Calculated properties

monoclinic LiGeClF2 (P2_1/m)
functional: r2SCAN+rVV10
Fröhlich polaron coupling constant αe of conduction-band electrons: 5.60
Fröhlich hole–LO-phonon coupling constant α: 8.63
⟨ħω_LO⟩: 43 meV
static dielectric constant used in the polaron calculation: 9.1